Computed values

[a mean-field microkinetic model on r2SCAN+rVV10//rev-vdW-DF2 (worse than guessing on published processes)] thermal ALD of Cu on Cu(111) from Cu(dmap)2, then CH3CH2OH, doses: 10 Pa for 2 s then 100 Pa for 10 s, with 5 s purges, dmap: 1-dimethylamino-2-propoxide (remark: this model missed its lab check; deposition by the precursor itself is probably false at low temperatures; the precursor already loosens a ligand as it lands; the model has no sink for the precursor's carbon, so any that stays limits growth; unlimited, CVD-like growth from an endless supply of gas): net GPC (Cu, 100 °C) = 320 atoms/nm², net GPC (Cu, 200 °C) = 5400 atoms/nm², net GPC (Cu, 300 °C) = 82000 atoms/nm²